First-principles data

When silver manganese tin bromide (Ag2MnSnBr6) (#148) is calculated with PBEsol, the E_f is -0.66 eV per atom. When Ga2ZnPoTe3 (#8) is calculated with PBEsol (remark: doubtful: the gap is so narrow that the bands may be inverted), the conduction-band effective mass is 0.06 m₀. When the (110) surface of La5YAg4 (P4/mmm) (10.6 Å film) is calculated with HISS, the computed bandgap is 0.00 eV. When ordered LaNiGe0.5Si0.5 (11-20) (#187) (4.1-Å-thick slab) is calculated with r2SCAN, the ⟨dNN⟩ is 2.424 Å, the vertical distance between the film's topmost and bottommost nuclei is 2.616 Å and the shortest interatomic distance d_min is 2.141 Å. When hafnium tantalum silicide (HfTa3Si2) (#42) is calculated with r2SCAN, the length of lattice vector a is 5.085 Å, the length of lattice vector b is 8.895 Å, the c lattice constant is 8.771 Å, the crystallographic density Dx is 13.02 g/cm^3, the ⟨dNN⟩ is 2.622 Å and the shortest interatomic distance d_min is 2.542 Å. When GdCoSi3 (I4mm) is calculated with HSE06, the computed bandgap is 0.00 eV. When intermetallic SrMg2Rh2 (#127) is calculated with PBEsol, the DOS near EF (about ±0.2 eV) is 0.344 states/eV per atom, the Hill-averaged shear modulus GH is 37.83 GPa, the isotropic Young's modulus in the Voigt–Reuss–Hill (VRH) scheme is 98.05 GPa, the C11 is 148.8 GPa, the C12 is 54.82 GPa and the C13 is 48.05 GPa. When a Si dopant on an As site (site 1 of 3) in B6PAs3Sb2 (#156) (substituted fraction x = 1/12) is calculated with LDA (remark: doubtful: it includes the strain energy of another functional's geometry), the substitution energy is 0.58 eV. We ran PBEsol on a Cr dopant on an Al site in intermetallic NbRu2Al (#225) (substituted fraction x = 1/8) and found that its DOS near EF (about ±0.4 eV) is 0.259 states/eV per atom, its spin polarisation of the electronic states near the Fermi level is 38.07 %, its total spin magnetic moment of the cell is 2.307 μ_B and its largest single-site spin moment (m_max) is 2.230 μ_B. When intermetallic TaNb2Mo3 (010) (#35) (11.4-Å-thick slab) is calculated with PBEsol, the DOS near EF (about ±0.2 eV) is 0.887 states/eV per atom. We ran PBEsol on a neutral Nb monovacancy in titanium niobium aluminum carbide (TiNbAlC) (#164) (32-atom supercell, elemental reference states) and found that its formation energy E_f is 4.47 eV. When hafnium titanium vanadium silicide (HfTi2VSi8) (#1) is calculated with r2SCAN, the length of lattice vector a is 3.532 Å, the length of lattice vector b is 7.046 Å and the c lattice constant is 7.151 Å.